Calculated properties

Formula; Symmetry; System; Method; Remark; Result; experiment
Ba₃Sr₃As₂PBr₃; Cm; -; PBEsol+D3(BJ); doubtful; hole mass (harmonic mean over directions) 0.663 m_e; -
Mg₂CdZnS₄; R3m; -; PET-OMAD-S (machine-learned potential); -; "elastic constant C44 45.17 GPa; Poisson's ratio (Hill average) 0.266; longitudinal speed of sound in a polycrystal 5.689 km/s; transverse speed of sound in a polycrystal 3.212 km/s; elastic Debye temperature 409.2 K"; -
gupeiite (triiron silicide); -; -0.8% [001] uniaxial strain; LDA+SOC; -; net magnetic moment 1.20 μB per atom; unstrained Fe3Si (D0_3, Fm-3m): saturation moment per atom 1.27 μB (6.5 K, bulk, prepared at 800 C)
Pb₄S₃Se; P4/mmm; -; r2SCANh; -; calculated band gap 0.94 eV; -
MgPbC₄N₄S₄; I-4; -; TM; -; calculated smallest direct gap 2.367 eV; -
NaTlZnS2; C2/m; -; BEEF-vdW; -; formation energy -0.80 eV per atom; -
GeSe2; I-42d; on the lattice of GeS2; optB88-vdW; -; calculated smallest direct gap 0.871 eV; unstrained GeSe2 (P21/c): band gap 2.5 eV (crystalline)
MoSi2C3; P63mc; -; HSE06; -; calculated band gap 0.00 eV; -
hexagonal Mn3Ge; P63/mmc; -; AM05; -; calculated band gap 0.00 eV; Mn3Ge (phase not stated): band gap 0 eV (a metal, no gap)
Pb₄MgSe₂Te₃; R3m; -; r2SCAN; -; hole mass (harmonic mean over directions) 0.169 m_e; -
Y2Si2S7; C2/m; -; HSE06; -; calculated smallest direct gap 2.957 eV; -
NaLiCdO2; C2/m; -; LDA; doubtful; hole mass (harmonic mean over directions) 0.758 m_e; -
Mo₃SSe₄Te; Cm; -1.2% biaxial strain parallel to (100); rVV10; -; volume 21.5 Å³ per atom; -
InCu₃O₂; R-3m; under an applied pressure of 10 GPa; PBEsol; -; resistivity times mean free path, ρλ (along c) 65.31 10⁻¹⁶ Ω m²; -
CdMg4Se4Te; Imm2; -; PET-OMat-S (machine-learned potential); -; volume 28.8 Å³ per atom; -
Al2Ga2SnSb2Te; C2; -; PBEsol0+SOC; -; energy of mixing from Ga4SnSb2Te and Al4SnSb2Te in the I-42m structure 1.558 meV/atom; -
ZrS2; P63mc; -; r2SCAN+D3(BJ); -; volume 23.0 Å³ per atom; -
Cd₃Hg₂S₂Te₃; Imm2; -; LDA; -; formation energy -0.35 eV per atom; -
Ta₂Pd; I4/mcm; -; r2SCAN; -; resistivity times mean free path, ρλ (along c) 9.419 10⁻¹⁶ Ω m²; -
NaAcPb2Se3S; Immm; -; PBEsol; -; volume 28.0 Å³ per atom; -
Sc₄Se₃SCl₄; Fmm2; -1% biaxial strain parallel to (001); HSE06+D3(BJ); -; calculated band gap 2.23 eV; -
CuZrSn; P6₃mc; -; r2SCAN; -; resistivity at 300 K 46.4 μΩ cm; -
K₅AuI₄; C2/m; -; PBEsol; -; volume 41.7 Å³ per atom; -
Rb₂SnF₂Cl₄; C2/m; lattice parameters set to Rb₂GeF₂Cl₄ values; HSE06; -; calculated band gap 4.89 eV; -